Computed values

bare rutile TiO₂(110), ordered monolayer of the thiol C12H23F3S (R-SH → RS* + H*, R = 12,12,12-trifluorododecyl, H* on a surface anion), 3.49 molecules per nm², 2 per cell; rev-vdW-DF2 (remark: this kind of calculation missed its lab check; sensitive to the slab's thickness; such changes were mostly too negative); coating-induced work function change Δφ from the vacuum level shift under flat-band conditions: 0.50 eV
adsorbate-free Mo(110) surface, ordered monolayer of the thiol C7H8S (R-SH → RS* + ½ H2, R = benzyl), 4.09 molecules per nm², 2 per cell; optB88-vdW on rev-vdW-DF2 geometries (remark: not checked against measurements; noisy by about 0.05 eV); work function Φ of the uncoated substrate: 4.85 eV
amorphous In-Ga-O with In:Ga = 1:2, Ga atom (neighbours O at 1.82, 1.84, 1.85 and 1.87 Å; nearest metal Ga at 3.01 Å; 2.05 Å from the defect) at an O vacancy (charge +2; the missing O was bonded to 1 In and 2 Ga; nearest metals Ga at 2.0 Å, Ga at 2.1 Å, In at 2.2 Å, Ga at 3.3 Å and Ga at 3.5 Å); LAK ΔSCF on r2SCAN geometries (remark: not checked against measurements; a learned potential made the glass; without the cell's charged background, about 0.2 eV higher per unit of positive charge); ΔE_B(Ga 2p) with respect to the pristine-film Ga average: 0.47 eV
transition state of the gas-phase oxidative addition Rh(Me-amd)(CO)2 + H2S → RhH(Me-amd)(SH)(CO)2, singlet path; Me-amd: N,N'-dimethylacetamidinate; ωB97X-D3(BJ); length of the breaking S–H bond: 1.65 angstrom; MBO(S–H) for the breaking bond: 0.46; incipient Rh–S bond distance: 2.43 angstrom; BO_Mayer(Rh–S) of the forming bond: 0.69; incipient Rh–H bond distance: 1.65 angstrom; BO_Mayer(Rh–H) of the forming bond: 0.51